Q: What does DD-PBE0 on HSE06 geometries give for Si on N's site in wurtzite AlN (P63mc) (charge +1, spin 1, about Cs symmetry) (remark: such values missed their lab check; not corrected for spin contamination)?
A: The spin-spin contribution to the zero-field splitting D is 4487 MHz and the absolute value of the rhombic ZFS parameter E (spin-spin part) is 177 MHz.